r2SCAN+D3(BJ) gives an Al dopant on a Sn site in MoReSn2S8 (#187) (12.5% Al doping) an electronic DOS in a window of about ±0.4 eV centered on the Fermi energy of 0.194 states/eV per atom.
GGA-PBEsol gives the (11-20) surface of Co3Pd2Ni3 (R3m) (6.4 Å film) an electronic DOS in a window of about ±0.2 eV centered on the Fermi energy of 1.322 states/eV per atom, a degree of spin polarisation around EF of -68.59 % and a largest single-site spin moment (m_max) of 1.964 μB.